adsorbate-free Al (111) facet, N atom (bonded to 2 H and C, and to Al of the surface) of intact adsorbed aniline, θ = 0.91 nm⁻²; PBEsol ΔSCF on r²SCAN+rVV10 geometries (remark: not checked against measurements); core-level N 1s binding-energy shift (relative to N bonded to 2 H and C in gaseous aniline, after adding the adsorbate-free surface's work function): -0.41 eV
0.25 ML O(hcp)/Ru(0001)-(2×2), N atom (bonded to 2 C and Si; one of 2 alike) of intact adsorbed SiMe2(NMe2)2, θ = 0.99 nm⁻²; RPBE ΔSCF on r²SCAN+rVV10 geometries (remark: not checked against measurements); chemical shift of the nitrogen 1s binding energy relative to N with 2 C and one Si as neighbours in bis(dimethylamino)dimethylsilane vapour, with the surface's pre-adsorption work function added: -0.13 eV
SiO2 on the polar planes of GaN, N atom (bonded to 4 Ga at 1.91 to 2.08 Å; 2.3 Å from the defect's centre; 3.3 Å into the GaN from the interface at the N face (000-1) of GaN) at interstitial H (charge -1; 2.0 Å into the GaN from the interface at the N face (000-1) of GaN) in a stack; PBEsol ΔSCF on HSE06 geometries (remark: atoms' shifts narrowly missed their lab check; one small model of the interface); XPS binding-energy shift of N 1s from the same atom's defect-free value: -0.74 eV; N 1s core-level shift in the initial-state approximation, with respect to the same atom in the absence of the defect: -0.71 eV; N 1s chemical shift due to final-state effects, relative to the same atom in the defect-free system: -0.03 eV
dried amorphous SiO2, with strained, exposed Si and 1.4 free OH per nm², N atom (in C2H6N; bonded to 2 C, and to Si of the surface) of reacted ZrCp(NMe2)3 (split into C9H17N2Zr (on O) and C2H6N (on Si)), coverage 0.69 per nm²; PBEsol ΔSCF on r²SCAN+rVV10 geometries (remark: not checked against measurements; one small patch, and a learned potential made the glass; the surface is metastable, as it has a lower form; other products may be lower); nitrogen 1s binding energy minus that of nitrogen bonded to 2 carbon atoms and one zirconium atom in gaseous ZrCp(NMe2)3: 1.20 eV
(0001)-oriented α-Al2O3 with its surface hydroxylated to 15.3 bridging OH per nm², N atom (bonded to 2 C and Zr) of intact adsorbed Zr(NMe2)4, θ = 0.73 nm⁻²; HSE06 ΔSCF on r²SCAN+rVV10 geometries (remark: not checked against measurements); N 1s core-level shift relative to N bonded to 2 C and Zr in gas-phase Zr(NMe2)4: -1.38 eV
hydroxylated m-HfO2(-111) with terminal and bridging OH coverages of 2.3 and 2.3 nm⁻², N atom (in C2H7N, which has no bond to the surface; bonded to H and 2 C) of reacted Hf(NMe2)4 (split into C6H18HfN3 (on Hf and O) and C2H7N (with H from the slab, with no bond to the surface)), θ = 0.76 nm⁻²; PBEsol ΔSCF on r²SCAN+rVV10 geometries (remark: not checked against measurements; other products may be lower); N 1s binding energy shift relative to N bonded to 2 C and one Hf in gas-phase TDMAH: 1.01 eV
amorphous Si3N4 with 4.3 NH2 and 4.3 NH per nm², N atom (in C6H18HfN3; bonded to 2 C and Hf, and to Si of the surface) of the adsorbed product of the step N-H* + Hf(NMe2)4 → N-Hf(NMe2)3* + HNMe2, coverage 0.86 per nm²; HSE06 ΔSCF on r²SCAN+rVV10 geometries (remark: not checked against measurements; one small patch, and a learned potential made the glass; the surface is metastable, as it has a lower form; the product may have lower forms); N 1s binding energy shift relative to N bonded to 2 C and one Hf in gas-phase TDMAH: -0.33 eV
p(2×2) asymmetric-dimer reconstruction of clean Si(100), N atom (bonded to 2 C and Zr, and to Si of the surface; one of 2 alike) of intact adsorbed ZrCp(NMe2)3, θ = 0.85 nm⁻²; PBEsol ΔSCF on r²SCAN+rVV10 geometries (remark: not checked against measurements; partly dissociated, with a bond stretched by over 18%); nitrogen 1s binding energy minus that of nitrogen bonded to 2 carbon atoms and one zirconium atom in gaseous ZrCp(NMe2)3: 1.32 eV
wurtzite aluminum nitride in P6_3mc, vacancy–O defect pair (V_{Al}–O_{N}), charge -2, atom: N with 3 Al at 1.78 to 1.80 Å, 2.1 Å from the defect; HSE06 ΔSCF on r²SCAN geometries (remark: such values missed their lab check); N 1s core-electron binding energy shift (ΔCEBE) relative to the pristine lattice: -2.65 eV
hydroxylated (001) face of anatase-phase TiO2 bearing 4.7 terminal OH groups per square nanometer, N atom (in C5H16NSi, which has no bond to the surface; bonded to H, 2 C and Si; donating an H bond to O) of reacted SiMe3(NMe2) (turned into C5H16NSi (with H from the slab, with no bond to the surface)), θ = 0.78 nm⁻²; HSE06 ΔSCF on r²SCAN+rVV10 geometries (remark: not checked against measurements; the real surface's full reconstruction is left out; other products may be lower); ΔEB(N 1s) relative to N bound to one Si and 2 C in gaseous (CH3)3SiN(CH3)2: 2.95 eV
bare (-111) surface of monoclinic ZrO2, N atom (in C6H18N3Zr; bonded to 2 C and Zr, and to Zr of the surface; N-C 1.46 to 1.47 Å, N-Zr 2.24 Å, N-surface Zr 2.32 Å) of reacted Zr(NMe2)4 (split into C6H18N3Zr (on O and Zr) and C2H6N (on Zr)), θ = 0.75 nm⁻²; r²SCAN ΔSCF on r²SCAN+rVV10 geometries (remark: not checked against measurements; other products may be lower); N 1s core-level shift relative to N bonded to 2 C and Zr in gas-phase Zr(NMe2)4: 0.36 eV; ΔE_initial(N 1s) relative to N bonded to 2 C and Zr in Zr(NMe₂)₄(g): 1.46 eV; final-state (screening) part of the N 1s shift (relative to N bonded to 2 C and Zr in gaseous Zr(NMe2)4): -1.10 eV
TiN(100) (clean surface), N atom (bonded to 2 C, and to Ti of the surface) of intact adsorbed imidazole, θ = 0.86 nm⁻²; PBEsol ΔSCF on r²SCAN+rVV10 geometries (remark: not checked against measurements; the hole is probably overscreened in this small cell); core-level N 1s binding-energy shift (relative to N bonded to 2 C in gaseous imidazole, after adding the adsorbate-free surface's work function): -1.55 eV
amorphous InGaZnO4 with 6.9 OH per nm², N atom (bonded to 2 C and Si; accepting an H bond from O) of intact adsorbed SiH(NMe2)3, coverage 0.86 per nm²; PBEsol ΔSCF on r²SCAN+rVV10 geometries (remark: not checked against measurements; one small patch, and a learned potential made the glass; the surface is metastable, as it has a lower form; at best metastable, as a reacted form is lower); N 1s core-level shift relative to N bonded to 2 C and Si in gas-phase SiH(NMe2)3: -0.52 eV
RuAl(110) (clean surface), N atom (bonded to 2 C and Ti; N-C 1.43 to 1.44 Å, N-Ti 1.95 Å) of intact adsorbed Ti(NMe2)4, θ = 1.00 nm⁻²; PBEsol ΔSCF on r²SCAN+rVV10 geometries (remark: not checked against measurements); N 1s binding energy shift with respect to N bound to 2 C and one Ti in gas-phase TDMAT (work function of the adsorbate-free surface added): 0.11 eV
HfZrO4 in Pc, interstitial N, polar orthorhombic phase, Hf and Zr in alternate (001) planes, charge +3, atom: N with 3 O at 1.43 Å, 2 Hf at 2.26 to 2.38 Å and 1 Zr at 2.93 Å, part of the defect; r²SCAN ΔSCF (remark: such values missed their lab check); N 1s XPS chemical shift vs. N on the O site (q = -1): 9.56 eV; initial-state component of the N 1s XPS chemical shift, referenced to nitrogen substituting for oxygen in the -1 charge state: 8.72 eV; final-state component of the N 1s CLS (vs. N_O with q = -1): 0.84 eV
hexagonal lanthanum oxide, vacancy–N defect pair (V_{O}–N_{O}), charge -1, on the O site with 6 La at 2.73 Å and the O site with 4 La at 2.37 to 2.45 Å, atom: N with 4 La at 2.33 to 2.39 Å and 3 O at 2.97 Å, part of the defect; PBEsol ΔSCF on r²SCAN geometries (remark: such values missed their lab check); N 1s XPS chemical shift vs. N on the O site (q = -1): -0.04 eV